First-principles data

Formula	Symmetry	Case	Method	Remark	Result	experiment
rhombohedral MgSn3C4N8	R-3m	-	PET-MAD-S 1.6 (machine-learned potential)	-	shear modulus (Hill average) 23.25 GPa; Young's modulus (Hill average) 62.30 GPa; elastic constant C11 85.64 GPa; elastic constant C12 33.21 GPa; elastic constant C13 55.25 GPa; elastic constant C33 175.9 GPa	-
orthorhombic Ga4PAsSb2	Amm2	-	SevenNet-0 (machine-learned potential)	-	shear modulus (Hill average) 18.32 GPa; Young's modulus (Hill average) 48.73 GPa; Poisson's ratio (Hill average) 0.330; Vickers hardness (empirical estimate) 2.766 GPa; longitudinal speed of sound in a polycrystal 3.779 km/s; transverse speed of sound in a polycrystal 1.903 km/s	-
elpasolite Cs2NaTbCl6	-	-	DFT (r2SCAN)	-	shear modulus (Hill average) 12.36 GPa; Young's modulus (Hill average) 31.12 GPa; elastic constant C11 43.49 GPa; elastic constant C12 10.50 GPa; elastic constant C44 10.18 GPa; largest spin moment on one atom 5.930 μB	-
orthorhombic Nb2FeCo2	Immm	-	SevenNet-l3i5 (machine-learned potential)	-	shear modulus (Hill average) 41.51 GPa; Young's modulus (Hill average) 116.0 GPa; Poisson's ratio (Hill average) 0.398; longitudinal speed of sound in a polycrystal 5.342 km/s; transverse speed of sound in a polycrystal 2.201 km/s; elastic Debye temperature 308.2 K	-
rhombohedral NaZnF3	R3c	-	PET-MAD-S 1.6 (machine-learned potential)	-	shear modulus (Hill average) 30.76 GPa; Young's modulus (Hill average) 81.72 GPa; elastic constant C11 129.8 GPa; elastic constant C12 67.50 GPa; elastic constant C13 59.12 GPa; elastic constant C33 95.82 GPa	-
trigonal PbTa2O6	P-31m	-	MACE-MPA-0 (machine-learned potential)	-	shear modulus (Hill average) 44.78 GPa; Young's modulus (Hill average) 117.7 GPa; elastic constant C11 222.8 GPa; elastic constant C12 118.8 GPa; elastic constant C13 55.08 GPa; elastic constant C33 121.1 GPa	-
In3Al2AsSb4	C2	-	MACE-MPA-0+D3(BJ) (machine-learned potential)	-	shear modulus (Hill average) 20.31 GPa; Young's modulus (Hill average) 53.88 GPa; Poisson's ratio (Hill average) 0.326; Vickers hardness (empirical estimate) 3.067 GPa; longitudinal speed of sound in a polycrystal 3.898 km/s; transverse speed of sound in a polycrystal 1.979 km/s	-
monoclinic K3BSb2	C2/c	-	PET-MAD-S 1.6 (machine-learned potential)	-	shear modulus (Hill average) 6.83 GPa; Young's modulus (Hill average) 17.73 GPa; Poisson's ratio (Hill average) 0.298; longitudinal speed of sound in a polycrystal 2.928 km/s; transverse speed of sound in a polycrystal 1.571 km/s; elastic Debye temperature 156.5 K	-
Cu2CdPbTe4	I-42m	-	PET-OMat-S (machine-learned potential)	-	shear modulus (Hill average) 13.38 GPa; Young's modulus (Hill average) 36.26 GPa; elastic constant C11 52.94 GPa; elastic constant C12 35.21 GPa; elastic constant C13 36.49 GPa; elastic constant C33 52.70 GPa	-
orthorhombic Pd2PtCo5	Cmmm	-	PET-OMat-S (machine-learned potential)	-	shear modulus (Hill average) 83.52 GPa; Young's modulus (Hill average) 213.3 GPa; Poisson's ratio (Hill average) 0.277; longitudinal speed of sound in a polycrystal 4.866 km/s; transverse speed of sound in a polycrystal 2.703 km/s; elastic Debye temperature 383.6 K	-
monoclinic Ba3Sr3SnPb2Ge3	C2	-	SevenNet-0 (machine-learned potential)	-	shear modulus (Hill average) 12.06 GPa; Young's modulus (Hill average) 31.89 GPa; Poisson's ratio (Hill average) 0.322; longitudinal speed of sound in a polycrystal 2.903 km/s; transverse speed of sound in a polycrystal 1.489 km/s; elastic Debye temperature 150.0 K	-
tetragonal Co2CuAl4	I4/mmm	-	PET-OMat-S (machine-learned potential)	-	shear modulus (Hill average) 33.85 GPa; Young's modulus (Hill average) 91.73 GPa; elastic constant C11 166.2 GPa; elastic constant C12 72.93 GPa; elastic constant C13 83.61 GPa; elastic constant C33 138.4 GPa	-
CrFeB2	Cmcm	-	PET-OMat-S (machine-learned potential)	-	shear modulus (Hill average) 162.4 GPa; Young's modulus (Hill average) 397.3 GPa; highest zone-centre vibration of the computed cell 834.9 cm⁻¹; Poisson's ratio (Hill average) 0.223; longitudinal speed of sound in a polycrystal 8.394 km/s; transverse speed of sound in a polycrystal 5.012 km/s	-
AlAgF6	R-3	-	SevenNet-0 (machine-learned potential)	-	shear modulus (Hill average) 21.61 GPa; Young's modulus (Hill average) 52.86 GPa; elastic constant C11 53.93 GPa; elastic constant C12 3.77 GPa; elastic constant C13 30.47 GPa; elastic constant C33 76.14 GPa	-
Ru2Pt2Ni5	C2/m	-	MACE-MPA-0 (machine-learned potential)	-	shear modulus (Hill average) 91.36 GPa; Young's modulus (Hill average) 241.2 GPa; Poisson's ratio (Hill average) 0.320; longitudinal speed of sound in a polycrystal 5.198 km/s; transverse speed of sound in a polycrystal 2.675 km/s; elastic Debye temperature 381.2 K	-
trigonal In5GaP6	P3m1	-	PET-OMat-S (machine-learned potential)	-	shear modulus (Hill average) 32.76 GPa; Young's modulus (Hill average) 83.11 GPa; elastic constant C11 105.4 GPa; elastic constant C12 42.19 GPa; elastic constant C13 29.37 GPa; elastic constant C33 126.3 GPa	-
monoclinic Zn2TaN3	C2/m	-	SevenNet-0 (machine-learned potential)	-	shear modulus (Hill average) 52.25 GPa; Young's modulus (Hill average) 143.7 GPa; Poisson's ratio (Hill average) 0.375; longitudinal speed of sound in a polycrystal 5.287 km/s; transverse speed of sound in a polycrystal 2.365 km/s; elastic Debye temperature 363.0 K	-
trigonal Pd2Au2Sn	P3m1	-	MACE-MPA-0 (machine-learned potential)	-	shear modulus (Hill average) 8.70 GPa; Young's modulus (Hill average) 25.40 GPa; elastic constant C11 120.2 GPa; elastic constant C12 113.2 GPa; elastic constant C13 69.15 GPa; elastic constant C33 198.8 GPa	-
triclinic AgAlGeS4	P1	-	PET-MAD-S 1.6 (machine-learned potential)	-	shear modulus (Hill average) 15.09 GPa; Young's modulus (Hill average) 39.23 GPa; highest zone-centre vibration of the computed cell 489.9 cm⁻¹; energy relative to the I-4 order 98.65 meV/atom; Poisson's ratio (Hill average) 0.300; longitudinal speed of sound in a polycrystal 3.885 km/s	-
monoclinic CaPtP6	C2/m	keeping the SrPtP6 lattice	DFT (r2SCAN)	-	shear modulus (Hill average) 25.30 GPa; Young's modulus (Hill average) 63.39 GPa; Poisson's ratio (Hill average) 0.253; longitudinal speed of sound in a polycrystal 4.364 km/s; transverse speed of sound in a polycrystal 2.510 km/s	-
tetragonal BaCuPS4	I-4	-	DFT (r2SCAN)	-	shear modulus (Hill average) 9.75 GPa; Young's modulus (Hill average) 26.75 GPa; elastic constant C11 67.32 GPa; elastic constant C12 28.05 GPa; elastic constant C13 30.73 GPa	-
Ga4Al3N7	R3m	-	PET-OMAD-S (machine-learned potential)	-	shear modulus (Hill average) 163.7 GPa; Young's modulus (Hill average) 401.6 GPa; elastic constant C11 513.3 GPa; elastic constant C12 125.8 GPa; elastic constant C13 90.29 GPa; elastic constant C33 566.1 GPa	-
fluorite TiO2	-	-	DFT (r2SCAN)	-	shear modulus (Hill average) 96.26 GPa; Young's modulus (Hill average) 258.6 GPa; elastic constant C11 656.4 GPa; elastic constant C12 84.65 GPa; elastic constant C44 36.60 GPa	TiO2 (phase not stated): shear modulus = 111 GPa; TiO2 (tetragonal): Young's modulus = 287 GPa (polycrystal, 293 K)
orthorhombic PdAu5Cu4	Cmmm	-	PET-OMat-S (machine-learned potential)	-	shear modulus (Hill average) 31.92 GPa; Young's modulus (Hill average) 89.04 GPa; Poisson's ratio (Hill average) 0.395; longitudinal speed of sound in a polycrystal 3.537 km/s; transverse speed of sound in a polycrystal 1.475 km/s; elastic Debye temperature 200.4 K	-
orthorhombic Cu2ZnGeSe4	Aem2	-	PET-MAD-S 1.6 (machine-learned potential)	-	shear modulus (Hill average) 26.87 GPa; Young's modulus (Hill average) 70.50 GPa; highest zone-centre vibration of the computed cell 252.3 cm⁻¹; energy relative to the I-42m order 3.457 meV/atom; Poisson's ratio (Hill average) 0.312; longitudinal speed of sound in a polycrystal 4.219 km/s	-
rhombohedral Y3Co7Ni2	R-3m	-	SevenNet-0 (machine-learned potential)	-	shear modulus (Hill average) 36.31 GPa; Young's modulus (Hill average) 99.15 GPa; elastic constant C11 173.8 GPa; elastic constant C12 111.8 GPa; elastic constant C13 88.22 GPa; elastic constant C33 181.6 GPa	-
monoclinic HfTi2PdNi3As4	Pm	-	MACE-MPA-0 (machine-learned potential)	-	shear modulus (Hill average) 54.72 GPa; Young's modulus (Hill average) 144.6 GPa; Poisson's ratio (Hill average) 0.321; longitudinal speed of sound in a polycrystal 5.043 km/s; transverse speed of sound in a polycrystal 2.591 km/s; elastic Debye temperature 343.8 K	-
trigonal In3Al3Sb2As4	P3m1	-	MACE-MPA-0 (machine-learned potential)	-	shear modulus (Hill average) 23.07 GPa; Young's modulus (Hill average) 60.55 GPa; elastic constant C11 90.83 GPa; elastic constant C12 37.88 GPa; elastic constant C13 32.16 GPa; elastic constant C33 97.62 GPa	-
tetragonal Y2CrAlO6	P4/mmm	-	CHGNet 0.3.0 (machine-learned potential)	not the ground state	shear modulus (Hill average) 95.75 GPa; Young's modulus (Hill average) 249.5 GPa; elastic constant C11 333.4 GPa; elastic constant C12 168.4 GPa; elastic constant C13 135.4 GPa; elastic constant C33 352.8 GPa	-
AgTaO3	Pm-3m	-	PET-OMat-S (machine-learned potential)	-	shear modulus (Hill average) 82.91 GPa; Young's modulus (Hill average) 218.8 GPa; elastic constant C11 400.1 GPa; elastic constant C12 103.3 GPa; elastic constant C44 54.97 GPa; Poisson's ratio (Hill average) 0.320	-
Hg5ZnS2Te4	P3m1	-	DFT (PBEsol)	-	shear modulus (Hill average) 14.85 GPa; Young's modulus (Hill average) 40.30 GPa; elastic constant C11 70.01 GPa; elastic constant C12 34.91 GPa; elastic constant C13 32.82 GPa; elastic constant C33 81.49 GPa	-
MgCdZn2S4	R3m	-	PET-OMAD-S (machine-learned potential)	-	shear modulus (Hill average) 23.07 GPa; Young's modulus (Hill average) 61.90 GPa; elastic constant C11 96.67 GPa; elastic constant C12 49.67 GPa; elastic constant C13 44.83 GPa; elastic constant C33 115.5 GPa	-